First-principles data

When monoclinic (P21/c) Hf0.5Zr0.5O2 with Al on 6.25% of cation sites and Cl on 3.12% of anion sites (stress-free, Hf15Zr15Al2O62Cl2 SQS supercell, one configuration) is calculated with r²SCAN+rVV10, the mean BEC of Al is 3.34 e, the mean BEC of Hf is 5.14 e, the mean BEC of Zr is 5.22 e, the mean BEC of O is -2.58 e and the mean BEC of Cl is -1.09 e.

When t-Hf0.5Zr0.5O2 (space group P42/nmc) co-doped with 3.12% Al and 3.12% Gd on cation sites plus 1.56% compensating V_O per O site (stress-free, Hf15Zr15AlGdO63 SQS supercell, one configuration) is calculated with r²SCAN+rVV10, the mean BEC of Al is 3.18 e, the mean BEC of Hf is 5.23 e, the mean BEC of Zr is 5.35 e, the mean BEC of Gd is 4.05 e and the mean BEC of O is -2.63 e.